DyCo2Ge2 in I4/mmm / r²SCAN / 5d orbital population per Dy atom (occupied states) 2.2 / barycentre of the filled part of the Dy 5d band referenced to the Fermi energy -2.88 eV / 3d orbital population per Co atom (occupied states) 7.9 / barycentre of the filled part of the Co 3d band referenced to the Fermi energy -1.92 eV / 4s orbital population per Ge atom (occupied states) 1.4 / barycentre of the filled part of the Ge 4s band referenced to the Fermi energy -9.45 eV